Simulation summary

We ran rev-vdW-DF2 on the band of the symmetric C-H stretch of CH3 bonded to Si (2 modes per cell) at the reacting site after the step O-H* + SiMe3Cl → O-SiMe2Cl* + CH4 on α-cristobalite SiO2(101) surface with 4.9 single silanol groups per nm² (A_cell = 1.6 nm²) (remark: such values missed their lab check in r2SCAN+rVV10; the product may have lower forms) and found that its harmonic wavenumber (intensity-weighted mean) is 2935 cm-1.